Computed values

PbCrTcO₆ (#149)
functional: DFT-r2SCAN
density-of-states mass of conduction electrons: 6.7 m0
electron effective density of states (Nc) at 300 K: 4.3e+20 per cm³
splitting between the lowest CB and the next like-spin CB: 0.24 eV
energy separation to the opposite-spin conduction band minimum: 0.37 eV
mh: 1.1 m0
mdh*: 1.9 m0

TbPdTl (#189)
functional: DFT-r2SCAN
thallium 6p occupation number per atom: 2.2
mean energy of the filled thallium 6p states measured from the Fermi level: -2.26 eV